DFT results

Formula & Symmetry & System & Method & Result \\
\hline
TiAl$_3$O$_6$ & R3 & +0.75% biaxial strain in the (0001) plane & MACE-MPA-0 (machine-learned potential) & energy relative to the unstrained cell 1.550 meV/atom; mean in-plane stress, positive in tension 3.583 GPa \\
WMoPt$_3$Al$_7$ & P312 & -1.5% biaxial strain in the (11-20) plane & PET-OMat-S (machine-learned potential) & energy relative to the unstrained cell 5.406 meV/atom; mean in-plane stress, positive in tension -3.842 GPa \\
PtNi$_2$Al$_3$ & Fmm2 & -1.2% uniaxial strain along [100] & CHGNet 0.3.0 (machine-learned potential) & energy relative to the unstrained cell 0.690 meV/atom; uniaxial stress, positive in tension -1.567 GPa \\
CdGeI4 & Pm & -2.25% uniaxial strain along [010], other dimensions held & PBE+D3(BJ) & energy relative to the unstrained cell 2.509 meV/atom; uniaxial stress, positive in tension -1.010 GPa \\
2H-SnS2 & P-3m1 & +0.8% biaxial strain in the (0001) plane & MACE-MPA-0+D3(BJ) (machine-learned potential) & energy relative to the unstrained cell 1.576 meV/atom; mean in-plane stress, positive in tension 1.395 GPa \\
Co$_6$ZrSiGe$_5$ & P6mm & +3% biaxial strain in the (0001) plane, other dimensions held & LAK & energy relative to the unstrained cell 25.94 meV/atom; mean in-plane stress, positive in tension 9.552 GPa \\
In5GaN6 & P3m1 & -3% uniaxial strain along [11-20] & PBEsol & energy relative to the unstrained cell 6.944 meV/atom; uniaxial stress, positive in tension -4.983 GPa \\
Sr$_2$SbVO$_6$ & Pm & -2% uniaxial strain along [100] & SevenNet-l3i5 (machine-learned potential) & energy relative to the unstrained cell 1.939 meV/atom; uniaxial stress, positive in tension -1.832 GPa \\
hexagonal-diamond Ge & P63/mmc & -2.4% biaxial strain in the (10-10) plane & LDA & energy relative to the unstrained cell 13.49 meV/atom; mean in-plane stress, positive in tension -4.005 GPa \\
BaSrTi2O6 & P4/mmm & -1.5% biaxial strain in the (001) plane & LDA & energy relative to the unstrained cell 7.416 meV/atom; mean in-plane stress, positive in tension -6.577 GPa \\
Cs$_4$InNbBr$_{12}$ & R-3m & +1.6% uniaxial strain along [11-20], other dimensions held & PBE & energy relative to the unstrained cell 0.206 meV/atom; uniaxial stress, positive in tension 0.157 GPa \\
NaLaHf$_2$O$_6$ & I-42m & +2% uniaxial strain along [001], other dimensions held & SevenNet-l3i5 (machine-learned potential) & energy relative to the unstrained cell 5.491 meV/atom; uniaxial stress, positive in tension 6.275 GPa \\
rhombohedral CsGeCl$_3$ & - & -0.75% uniaxial strain along [1-100] & SevenNet-l3i5 (machine-learned potential) & energy relative to the unstrained cell 0.085 meV/atom; uniaxial stress, positive in tension -0.108 GPa \\
Fe$_6$Co & C2/m & +0.8% biaxial strain in the (001) plane & EAM (force field) & energy relative to the unstrained cell 1.699 meV/atom; mean in-plane stress, positive in tension 2.886 GPa \\
Na$_2$NiO$_2$ & Immm & +2% uniaxial strain along [100] & LDA & energy relative to the unstrained cell 3.473 meV/atom; uniaxial stress, positive in tension 4.759 GPa \\
MgZnO$_2$ & P3m1 & +2% biaxial strain in the (0001) plane, other dimensions held & LAK & energy relative to the unstrained cell 8.576 meV/atom; mean in-plane stress, positive in tension 5.742 GPa \\